DFT results

formula	system	theory	remark	result
amorphous MoO3 with 4.1 × 10¹⁴ OH/cm² (model of Mo native oxide)	dichlorobis(cyclopentadienyl)hafnium adsorbed, 1.46 nm² cell	r2SCAN+rVV10	one patch of a glass that a learned potential made	adsorption-induced change in cell dipole moment, positive with the positive end outward 0.33 e Å; zero-point energy correction to the adsorption energy 0.02 eV; entropy change on adsorption (harmonic approximation, 250 °C, 1 bar) -201 J/(mol K)
amorphous WO3 slab with a surface OH density of 4.1 per nm², modeling the native oxide on tungsten	dimethylbis(methylcyclopentadienyl)hafnium adsorbed, 1.46 nm² cell	r2SCAN+rVV10	one patch of a glass that a learned potential made	adsorption-induced change in cell dipole moment, positive with the positive end outward 0.25 e Å; zero-point energy correction to the adsorption energy 0.02 eV; entropy change on adsorption (harmonic approximation, 250 °C, 1 bar) -189 J/(mol K)
pristine Mo(110)	butanethiol adsorbed, 1.12 nm² cell	r2SCAN+rVV10	-	adsorption-induced change in cell dipole moment, positive with the positive end outward 0.58 e Å; change in work function upon adsorption -0.96 eV; zero-point energy correction to the adsorption energy 0.02 eV; entropy change on adsorption (harmonic approximation, 250 °C, 1 bar) -190 J/(mol K)
Si(100)-2×1:H, with a single H on every dimer atom	butanal adsorbed, 1.18 nm² cell	r2SCAN+rVV10	-	adsorption-induced change in cell dipole moment, positive with the positive end outward 0.40 e Å; zero-point energy correction to the adsorption energy 0.02 eV; entropy change on adsorption (harmonic approximation, 250 °C, 1 bar) -154 J/(mol K)
pristine W(110)	phenylphosphonic acid adsorbed, 1.13 nm² cell	r2SCAN+rVV10	-	adsorption-induced change in cell dipole moment, positive with the positive end outward 0.72 e Å; change in work function upon adsorption -1.16 eV; zero-point energy correction to the adsorption energy -0.13 eV; entropy change on adsorption (harmonic approximation, 250 °C, 1 bar) -236 J/(mol K)
amorphous Al2O3 with 7.2×10¹⁴ OH/cm²	ethanethiol adsorbed, 1.11 nm² cell	r2SCAN+rVV10	one patch of a glass that a learned potential made; the slab has a lower form	adsorption-induced change in cell dipole moment, positive with the positive end outward 0.35 e Å; zero-point energy correction to the adsorption energy 0.06 eV; entropy change on adsorption (harmonic approximation, 250 °C, 1 bar) -168 J/(mol K)
bare Cu(111)	H2 adsorbed on a full inhibitor layer of ethanol (bound by EtOH → C2H5O* + ½ H2; 4.7 per nm²), 1.48 nm² cell	r2SCAN+rVV10	-	adsorption-induced change in cell dipole moment, positive with the positive end outward 0.01 e Å; change in work function upon adsorption 0.00 eV; zero-point energy correction to the adsorption energy 0.03 eV; entropy change on adsorption (harmonic approximation, 250 °C, 1 bar) -55 J/(mol K)
a-Si3N4 with an areal density of 4.3 per nm² for NH2 and 4.3 per nm² for NH	hydridodimethylaluminium adsorbed, 1.16 nm² cell	r2SCAN+rVV10	one patch of a glass that a learned potential made; the slab has a lower form	adsorption-induced change in cell dipole moment, positive with the positive end outward -0.47 e Å; zero-point energy correction to the adsorption energy 0.11 eV; entropy change on adsorption (harmonic approximation, 250 °C, 1 bar) -202 J/(mol K)
methylated amorphous SiO2 with 2.8 × 10¹⁴ Si-CH3/cm² and 1.4 × 10¹⁴ OH/cm² (SiOCH model)	H2O adsorbed on a full inhibitor layer of (dimethylamino)trimethylsilane (bound by SiMe3(NMe2) + H* → SiC3H9* + C2H7N; 0.7 per nm²), 1.45 nm² cell	r2SCAN+rVV10	one patch of a glass that a learned potential made; the slab may have a lower form	adsorption-induced change in cell dipole moment, positive with the positive end outward -0.21 e Å; zero-point energy correction to the adsorption energy 0.06 eV; entropy change on adsorption (harmonic approximation, 250 °C, 1 bar) -113 J/(mol K)
bare TiN(100)	dichlorobis(cyclopentadienyl)hafnium adsorbed, 1.16 nm² cell	r2SCAN+rVV10	-	adsorption-induced change in cell dipole moment, positive with the positive end outward 0.16 e Å; change in work function upon adsorption -0.26 eV; zero-point energy correction to the adsorption energy -0.04 eV; entropy change on adsorption (harmonic approximation, 250 °C, 1 bar) -182 J/(mol K)
hydroxylated m-ZrO2(-111) with 4.5 bridging OH/nm²	ethanol adsorbed, 1.33 nm² cell	r2SCAN+rVV10	includes a rearrangement of the surface	adsorption-induced change in cell dipole moment, positive with the positive end outward 0.16 e Å; zero-point energy correction to the adsorption energy 0.02 eV; entropy change on adsorption (harmonic approximation, 250 °C, 1 bar) -170 J/(mol K)
amorphous HfO2 with 6.7 OH per nm²	tetrakis(tert-butoxo)hafnium adsorbed, 2.39 nm² cell	r2SCAN+rVV10	one patch of a glass that a learned potential made	adsorption-induced change in cell dipole moment, positive with the positive end outward 0.34 e Å; zero-point energy correction to the adsorption energy 0.18 eV; entropy change on adsorption (harmonic approximation, 250 °C, 1 bar) -336 J/(mol K)
bare Si0.5Ge0.5(100) in the p(2×2) buckled-dimer reconstruction	methylsilane adsorbed, 1.22 nm² cell	r2SCAN+rVV10	one random arrangement of the alloy	adsorption-induced change in cell dipole moment, positive with the positive end outward 0.37 e Å; zero-point energy correction to the adsorption energy 0.02 eV; entropy change on adsorption (harmonic approximation, 250 °C, 1 bar) -141 J/(mol K)
wurtzite CoO(0001) with 5.7 bridging OH per nm² (a model of cobalt's native oxide)	HfCl4 adsorbed, 1.40 nm² cell	r2SCAN+rVV10	includes a rearrangement of the surface	adsorption-induced change in cell dipole moment, positive with the positive end outward -0.85 e Å; zero-point energy correction to the adsorption energy 0.04 eV; entropy change on adsorption (harmonic approximation, 250 °C, 1 bar) -177 J/(mol K)
pristine Ru(0001)	triisobutylaluminium adsorbed, 1.57 nm² cell	r2SCAN+rVV10	-	adsorption-induced change in cell dipole moment, positive with the positive end outward 0.87 e Å; change in work function upon adsorption -1.01 eV; zero-point energy correction to the adsorption energy -0.14 eV; entropy change on adsorption (harmonic approximation, 250 °C, 1 bar) -234 J/(mol K)
pristine Rh(111)	aniline adsorbed, 0.99 nm² cell	r2SCAN+rVV10	r2SCAN+rVV10's magnetism here may be an artefact	adsorption-induced change in cell dipole moment, positive with the positive end outward 0.83 e Å; change in work function upon adsorption -1.53 eV; zero-point energy correction to the adsorption energy -0.02 eV; entropy change on adsorption (harmonic approximation, 250 °C, 1 bar) -224 J/(mol K)